Computed values

Calculations on B2 NiZn with GGA-PBE yield an E_f of -0.24 eV atom⁻¹.
Calculations on PtNi3Si4 in Amm2 with GGA-PBE yield a density of states within about 0.2 eV of the Fermi energy of 0.269 states/eV per atom.